DFT results

Compound	Symmetry	Case	measured	Theory	Remark	Result
Hf2ZrSe3Te3	P3m1	+1% biaxial strain in the (0001) plane, other dimensions held	-	GGA-PBEsol	-	density of states within about 0.2 eV of the Fermi level 0.222 states/eV per atom
BAlAsSb	Pmm2	-	-	GGA-PBEsol	-	shear modulus (Hill average) 48.58 GPa; Young's modulus (Hill average) 120.8 GPa
Bi2Ag2Au	Cmce, orthorhombic	-	-	MS2	-	volume 22.6 Å³/atom
tetragonal barium titanium oxide	P4mm, tetragonal	-	band gap 3.3 eV (n-type)	GW (G0W0@LDA)	-	calculated band gap 3.37 eV
In2PdCuAg4	Pmm2, orthorhombic	-	-	SevenNet-0 (machine-learned potential)	-	bulk modulus 96 GPa
PbSi5C6	Cm, monoclinic	-	-	GLLB-SC	-	electron effective mass 0.33 m_e
AlBiSc2O6	P-6m2, hexagonal	-	-	SevenNet-l3i5+D3(BJ) (machine-learned potential)	-	lowest optical phonon at the zone centre (negative if imaginary) -230.5 cm⁻¹
LaKNBr	R3m, rhombohedral	-	-	GGA-PBEsol	-	formation energy -1.42 eV/atom
ReMoS2Te2	Imm2, orthorhombic	-	-	GGA-PBEsol	-	volume 21.3 Å³/atom
YPtSb	F-43m	-1% biaxial strain in the (001) plane	-	r2SCAN+SOC	without LO-TO splitting	highest zone-center phonon 192 cm-1
ordered MgSe0.25Te0.75	P-4m2, tetragonal	-	-	HSE06@PBE	-	calculated band gap 3.00 eV
ordered GeS0.5Se0.5	R-3m, rhombohedral	-	-	GGA-PBEsol	-	formation energy -0.25 eV/atom
B2 rubidium iodide	-	+2% isotropic strain within the (001) plane	unstrained RbI (rocksalt, Fm-3m): band gap 6.1 eV	HSE06@PBE	-	calculated band gap 4.28 eV
K4ZnP2	R-3m	+0.5% biaxial strain in the (0001) plane	-	GGA-PBEsol	doubtful	static dielectric constant 8.6
ReMoS4	-	isolated sheet	-	GGA-PBE	-	density of states within about 0.2 eV of the Fermi level 0.557 states/eV per atom
YGaAl2O6	Cm	on the lattice of InGaAl2O6	-	GGA-PBEsol	-	calculated band gap 3.42 eV
PrMnCo	Ima2	-	-	GGA-PBE	doubtful: the run may have ended in a false, metastable or unconverged electronic or spin state	spin polarisation near the Fermi level 19.76 %
TiTaSe4	P-3m1, trigonal	-	-	LDA	doubtful: it includes the strain energy of another functional's geometry	formation energy -0.92 eV/atom
Ga2InYN4	Cm, monoclinic	-	-	GGA-PBE	-	mean distance from the In site to its 6 nearest neighbours 2.339 Å
Al3ScN4	P-43m	-0.8% uniaxial strain along [110]	-	PET-MAD-S 1.6+D3(BJ) (machine-learned potential)	-	volume 11.3 Å³/atom
rhombohedral elemental bismuth	-	-	-	GGA-PBE	-	Drude plasma energy (mean over directions) 2.198 eV; Drude plasma energy (in the basal plane) 2.356 eV
Ti2HfCN2	Imm2	-1% uniaxial strain along [100]	-	r²SCAN	-	density of states within about 0.2 eV of the Fermi level 0.348 states/eV per atom
ordered W0.5Mo0.5Se2	P-6m2, hexagonal	+0.75% isotropic strain within the (0001) plane	-	PET-OMat-S+D3(BJ) (machine-learned potential)	-	volume 20.1 Å³/atom
O3-sodium cobalt oxide	R-3m, rhombohedral	-	-	GW (G0W0@PBE)	-	calculated band gap 1.91 eV